Formula	Space group	Case	Method	Remark	Result
reaction Co(CO)3(NO)(g) + 2 SiCl4(g) + 5 H2(g) → CoSi2(s) + 3 CO(g) + 1/2 N2(g) + 8 HCl(g) + H2O(g)	-	-	ωB97M-V with measured sublimation enthalpies and rev-vdW-DF2's formation energy of the solid	this method missed its lab check	ΔH_298K for the reaction 1.77 eV
HfO2	Pca21	C on O's site next to Si on Hf's site, charge +4, at a 4-fold site of O, C1 symmetry, local vibrational mode: the 5th highest of 5	r2SCAN	may lie within the host's longitudinal optical band	fraction of the mode's kinetic energy on one O atom 1.68 Å from the defect Si atom 0.31; fraction of the mode's kinetic energy on an O atom 1.28 Å from the defect's C (larger fraction of 2 such atoms) 0.14; fractional contribution to the mode's kinetic energy from the smaller contributor of 2 oxygen atoms 1.28 Å from the defect's carbon 0.12; KE(defect C)/KE(mode) 0.11; fraction of the mode's kinetic energy on one O atom 1.75 Å from the defect Si atom 0.10; fraction of the mode's kinetic energy on one O atom 1.66 Å from the defect Si atom 0.08
an extra Ni atom in amorphous La2Hf2O7	-	charge 0, mean over cells' lowest sites	r2SCAN+rVV10 on r2SCAN geometries	not checked against measurements; a learned potential made the glass	solution energy with respect to elemental bulk Ni 1.53 eV; solution energy relative to a free Ni atom -3.32 eV
V2N (divanadium nitride)	P-31m	tin substituting for vanadium, Δμi ≤ 0 and vacancy E_f ≥ 0 as the only bounds on the rich limits, no limits from other compounds	RPBE on r2SCAN geometries	not checked against measurements	heat of solution of bulk tin at the V-rich limit 4.22 eV; heat of solution of bulk tin at the N-rich limit 2.95 eV